r2SCAN run on rhombohedral perovskite AlLaO3, diffusion of interstitial B, path: the lowest for long-range travel within one plane, charge +3 (remark: rough, as the host's stress is far from linear; a rival form or path lies close; depends on the cell's size; it may have changed its form; not checked against measurements) finished: minimum hopping barrier among orientations at ε = +1% under uniaxial stress σ ∥ [100] = 1.800 eV